SiC in F-43m, in tension along [211], other stresses relaxed
functional: DFT (r2SCAN)
true tensile stress (at 1% tensile strain): 4.83 GPa
true tensile stress (at 2.5% tensile strain): 11.9 GPa
true tensile stress (at 5% tensile strain): 22.7 GPa
true tensile stress (at 7.5% tensile strain): 32.3 GPa
true tensile stress (at 10% tensile strain): 40.3 GPa
true tensile stress (at 12.5% tensile strain): 46.6 GPa